LAK on r²SCAN geometries run on a-InGaZnO (In:Ga:Zn = 2:1:2), Ga atom (bonded to 4 O; 3.76 Å from the defect) at interstitial H (charge +1; as a hydroxyl; nearest metals In at 2.5 Å, In at 2.5 Å, In at 2.7 Å, Zn at 3.0 Å and In at 3.3 Å) (remark: such values missed their lab check; a learned potential made the glass) finished: nuclear quadrupole coupling constant C_Q of ⁷¹Ga = -10.6 MHz
LAK on r²SCAN geometries run on a-InGaZnO (In:Ga:Zn = 2:3:1), Ga atom (neighbours O at 1.87, 1.88 and 1.93 Å; H at 1.53 Å; nearest metal Ga at 3.02 Å; 1.53 Å from the defect) at an O vacancy with one H 3.0 Å away (charge -1; as H on metal; the missing O was bonded to 2 Ga and 1 Zn; the metals nearest to the vacant site are Zn at 1.8 Å, In at 2.0 Å, In at 2.5 Å, Ga at 3.3 Å and Ga at 3.5 Å) (remark: such values missed their lab check; a learned potential made the glass; metals trap two of the electrons, and in HSE06 such forms are almost never as stable as charge +1; includes a lasting rearrangement of the glass) finished: nuclear quadrupole coupling constant C_Q of ⁷¹Ga = -28.8 MHz, quadrupolar asymmetry = 0.63
LAK on r²SCAN geometries run on amorphous In-Ga oxide (In:Ga = 1:5), Ga atom (bonded to 4 O; 3.48 Å from the defect) at interstitial H (charge -1; as H on metal; nearest metals Ga at 1.5 Å, In at 2.5 Å, Ga at 2.8 Å, Ga at 2.9 Å and Ga at 3.2 Å) (remark: such values missed their lab check; a learned potential made the glass; usually not the lowest form at this charge) finished: nuclear quadrupole coupling constant C_Q of ⁷¹Ga = 11.7 MHz
r²SCAN run on a-InGaZnO (In:Ga:Zn = 3:1:2), Ga atom (bonded to 4 O; 3.87 Å from the defect) at interstitial H (charge -1; as H on metal; nearest metals Zn at 1.6 Å, Zn at 1.8 Å, Zn at 3.0 Å, Zn at 3.6 Å and Ga at 3.7 Å) (remark: such values missed their lab check; a learned potential made the glass; usually not the lowest form at this charge; includes a lasting rearrangement of the glass) finished: nuclear quadrupole coupling constant C_Q of ⁷¹Ga = 19.2 MHz, quadrupolar asymmetry = 0.56